With transition-state theory on rev-vdW-DF2//r²SCAN+rVV10, we obtain for the reaction [C4H10O3P]* + Ru(chd)(CO)3 → [C4H10O3P]Ru(chd)(CO)2* + CO (Ru(chd)(CO)3 = tricarbonyl(1,3-cyclohexadiene)ruthenium) at a full inhibitor layer of butylphosphonic acid (bound by BuPO3H2 + OH* → PC4H10O3* + H2O; 0.7 per nm²) on methylated amorphous SiO$_2$ with 2.8 Si-CH$_3$/nm² and 1.4 OH/nm² (model of SiOCH) (10 Pa gas pressure, 1.45 nm² cell) (remark: not checked against measurements; an unconfirmed saddle; one patch of a glass that a learned potential made; the slab may have a lower form; with estimated vibrations) an Arrhenius activation energy at 250 °C, relative to the adsorbed state of 2.44 eV, a log10 of the forward rate constant from the adsorbed state (s⁻¹) at 250 °C of -12.0, a log10(k_−1/s⁻¹) for the reverse step at 250 °C of 3.1 and a log10 of the reaction probability per impingement at T = 250 °C of -25.3.

Calculations on an isolated Cu adatom on the clean, W-terminated WC(0001) surface with r²SCAN+rVV10 (remark: this method missed its lab check on metal adatoms) yield an E$_b$ of the adatom relative to the free atom (negative = bound) of -3.822 eV.

With ωB97M-V/SMD//B3LYP-D4, we obtain for silicon nitride Si-N hydrolysis (aqueous, H$_2$PO$_4$⁻-assisted, cluster model Si(OH)$_3$-NHSiH$_3$) (explicit solvation by 3 further H2O, 1 mol dm⁻³ etchant, by an associative mechanism) (remark: this method missed its lab check; in ωB97M-V/SMD it lies below a neighboring minimum, so is no barrier from that side) a Gibbs free energy change from the isolated reactants to the second transition state (hydrogen transfer) at 25 °C of 31.7 kJ mol⁻¹.

With r²SCAN, we obtain for an O atom (bonded to 1 Ga and 2 Zn; 3.00 Å from the defect) at interstitial H (charge +1; as a hydroxyl; nearest metals Ga at 2.2 Å, Ga at 2.3 Å, Ga at 2.6 Å, Ga at 2.8 Å and Ga at 3.4 Å) in amorphous Ga-Zn oxide (Ga:Zn = 2:1) (remark: not checked against measurements; a learned potential made the glass; without the cell's charged background, about 0.2 eV higher per unit of positive charge; with the core hole its sign may differ) an O 1s binding energy shift without final-state effects, relative to the O average in the defect-free film of -0.55 eV and an initial-state oxygen 1s core-electron binding energy minus that of the same atom without the defect of 0.23 eV.